compound & symmetry & functional & valence-band separation Ev1 − Ev2 [eV] \\
\hline
Tl2ZnGeTe4 & I-42m, #121 & r²SCAN+rVV10 & 0.50 \\
Ag3In2(AsO4)3 & C2/c, #15 & r2SCAN & 0.00 \\
KInS2 & R-3m, #166 & r2SCAN & 0.00 \\
Cs3Br3F & C2/m, #12 & r²SCAN+rVV10 & 0.05 \\
YBiO2S & P3m1, #156 & r2SCAN & 0.44 \\
MgZnW2N4 & P-3m1, #164 & r2SCAN & 1.00 \\
NiAs-type MgSe & P63/mmc & r2SCAN & 0.00 \\
CsAl3P6O20 & Aea2, #41 & r2SCAN & 0.00 \\